Computed values

According to r2SCAN, an O atom (bonded to 2 In and 2 Zn at 1.90 to 2.33 Å) in low-density amorphous InGaZnO4 (5.53 g/cm³) (defect-free, quenched sample 6) (remark: such values missed their lab check; a learned potential made the glass) has a ¹⁷O quadrupole coupling constant (C_Q) of 2.37 MHz and a quadrupolar asymmetry parameter ηQ of 0.47.